DFT-r2SCAN run on cuprite Cu₂O, interstitial chromium atom finished: Bader charge on Cr for defect charge state q = 0 = 1.01 e
DFT-r2SCAN run on cubic CdS (F4̄3m), interstitial chromium atom finished: Bader charge on Cr for defect charge state q = +3 = 1.34 e, Bader charge on Cr for defect charge state q = +2 = 1.15 e, Bader charge on Cr for defect charge state q = +1 = 0.84 e
DFT-r2SCAN run on ordered Sc₀.₁₂₅Al₀.₈₇₅N (Cm), interstitial chromium atom, an ordered alloy finished: Bader charge on Cr for defect charge state q = +4 = 1.60 e, Bader charge on Cr for defect charge state q = +3 = 1.43 e, Bader charge on Cr for defect charge state q = +2 = 1.00 e, Bader charge on Cr for defect charge state q = +1 = 0.60 e, Bader charge on Cr for defect charge state q = 0 = 0.09 e, Bader charge on Cr for defect charge state q = -1 = -0.43 e
DFT-r2SCAN run on ordered Hf₀.₅Zr₀.₅O₂ (P1̄), chromium dopant on a hafnium site, an ordered alloy finished: Bader charge on Cr for defect charge state q = +2 = 2.28 e, Bader charge on Cr for defect charge state q = +1 = 2.18 e, Bader charge on Cr for defect charge state q = 0 = 2.07 e, Bader charge on Cr for defect charge state q = -1 = 1.88 e, Bader charge on Cr for defect charge state q = -2 = 1.48 e
DFT-r2SCAN run on monoclinic HfO2 (P21/c), Cr on Hf's site finished: Bader charge on Cr for defect charge state q = +2 = 2.27 e, Bader charge on Cr for defect charge state q = +1 = 2.18 e, Bader charge on Cr for defect charge state q = 0 = 2.06 e, Bader charge on Cr for defect charge state q = -1 = 1.88 e, Bader charge on Cr for defect charge state q = -2 = 1.48 e
DFT-HSE06 run on Cr-for-Se substitution in a freestanding 2H-phase WSe₂ monolayer (remark: such sites, shapes and spins missed their lab check) finished: Q_B(Cr) at q = -1 = 0.61 e
DFT-r2SCAN run on alpha-quartz SiO2 (P3221), Cr on Si's site finished: Bader charge on Cr for defect charge state q = +2 = 2.30 e, Bader charge on Cr for defect charge state q = +1 = 2.21 e, Bader charge on Cr for defect charge state q = 0 = 2.10 e, Bader charge on Cr for defect charge state q = -1 = 1.89 e, Bader charge on Cr for defect charge state q = -2 = 1.47 e
r2SCAN+rVV10 run on alpha-GeTe (R3m), interstitial Cr finished: Bader charge on Cr for defect charge state q = +2 = 0.87 e, Bader charge on Cr for defect charge state q = +1 = 0.80 e, Bader charge on Cr for defect charge state q = 0 = 0.77 e
DFT-r2SCAN run on zinc-blende ZnSe, chromium dopant on a zinc site finished: Bader charge on Cr for defect charge state q = +2 = 1.28 e, Bader charge on Cr for defect charge state q = +1 = 1.25 e, Bader charge on Cr for defect charge state q = 0 = 1.11 e, Bader charge on Cr for defect charge state q = -1 = 0.81 e